At the full matrix elements in PBEsol, on HSE06's bands level, AgZn2GaSe4 (I-42m) (carriers: electrons) shows an electron mobility μ_e (full matrix elements) of 1000 cm²/Vs.